| Crystal | Space group | System | Functional | Result |
|---|---|---|---|---|
| MgLiF3 | Pm-3m, #221 | - | SevenNet-l3i5 (machine-learned potential) | ΔE_f -3.1 eV per atom |
| orthorhombic antiperovskite Ca3NAs | - | +0.5% isotropic strain within the (010) plane | DFT-PBEsol | maximum first-shell bond length around calcium 2.386 Å; strain perpendicular to the (010) plane -0.246 % |
| Ta2ScLaO8 | Cm, #8 | -1% uniaxial deformation along [100] | MACE-MPA-0 (machine-learned potential) | strain energy E_s 0.459 meV/atom; uniaxial stress (tension positive) -1.060 GPa |
| CuPt2Co | P-6m2, #187 | - | DFT-PBE | average volume per atom 14 Å³/atom |
| Pt2CoHfSi4 | Pm, #6 | - | DFT-PBEsol | avg. 1NN shell distance (Pt site) 2.715 Å |
| AgTe | F-43m | on the lattice of AgSe | DFT-PBEsol | average distance from each atom to its closest neighbor 2.529 Å; ⟨d⟩ from the Te site to its 4 NNs 2.529 Å |
| Sc2AlGaN4 | P3m1 | -1.2% uniaxial strain along [1-100] | PET-OMat-S (machine-learned potential) | strain energy E_s 1.004 meV/atom; uniaxial stress (tension positive) -2.079 GPa |
| PbSrF4 | P4/nmm, #129 | keeping the BaPbF4 lattice | HSE06@PBE | calculated energy gap 5.5 eV |